Calculations on Th vacancy in Ba3ThSe5S2 (Imm2) with r2SCAN+rVV10 with HSE06 band edges (remark: further charges may be stable) yield a number of unpaired electrons (q = -4) of 0.00. Calculations on a Sr interstitial in Sr3Te2S (#139) with r2SCAN+rVV10 with HSE06 band edges (remark: further charges may be stable) yield a number of unpaired electrons (q = +2) of 0.00 and a number of unpaired electrons (q = +1) of 1. Calculations on the Ca vacancy in CaMg3GeN4 (#8) with r2SCAN with HSE06 band edges yield a number of unpaired electrons (q = -1) of 1 and a number of unpaired electrons (q = -2) of 0.00. With r2SCAN with HSE06 band edges, we obtain for the Ag vacancy in silver monofluorophosphate (#15) (4a site at (0, 0, 0)) (remark: further charges may be stable) a number of unpaired electrons (q = 0) of 1 and a number of unpaired electrons (q = -1) of 0.00. With r2SCAN with HSE06 band edges, we obtain for a substitutional Al impurity at the Sc site in scandium carbodiimide (#167) a number of unpaired electrons (q = +1) of 1 and a number of unpaired electrons (q = 0) of 0.00. With r2SCAN with HSE06 band edges, we obtain for a substitutional Li impurity at the Sr site in Sr3CaHf4O12 (#6) (1a site at (0.48, 0, 0.51)) a number of unpaired electrons (q = +1) of 0.00, a number of unpaired electrons (q = 0) of 1 and a number of unpaired electrons (q = -1) of 0.00. Calculations on a substitutional Li impurity at the Ca site in calcium gallate (#33) (4a site at (0.18, 0.49, 0.05)) with r2SCAN with HSE06 band edges yield a number of unpaired electrons (q = +3) of 0.00, a number of unpaired electrons (q = 0) of 1 and a number of unpaired electrons (q = -1) of 0.00. Calculations on a substitutional Fe impurity at the Mo site in molybdenite (molybdenum(IV) sulfide) (#194) with r2SCAN+rVV10 with HSE06 band edges yield a number of unpaired electrons (q = +1) of 1, a number of unpaired electrons (q = 0) of 2, a number of unpaired electrons (q = -1) of 3 and a number of unpaired electrons (q = -2) of 4. With r2SCAN with HSE06 band edges, we obtain for a substitutional Se impurity at the Br site in K3B6O10Br (#160) a number of unpaired electrons (q = +1) of 2, a number of unpaired electrons (q = 0) of 1 and a number of unpaired electrons (q = -1) of 0.00. Calculations on Nb on Hf's site in Ba4Hf3O10 (I4/mmm) (site 2a at 0 0 0) with r2SCAN with HSE06 band edges yield a number of unpaired electrons (q = +1) of 0.00, a number of unpaired electrons (q = 0) of 1 and a number of unpaired electrons (q = -1) of 2. Calculations on a substitutional Co impurity at the Zr site in lanthanum zirconate (#227) with r2SCAN with HSE06 band edges (remark: further charges may be stable) yield a number of unpaired electrons (q = -3) of 2. With r2SCAN with HSE06 band edges, we obtain for the O vacancy in NaTa3O8 (#72) (16k position, fractional coordinates 0.19, 0.36, 0.3) (remark: further charges may be stable) a number of unpaired electrons (q = +2) of 0.00 and a number of unpaired electrons (q = +1) of 1.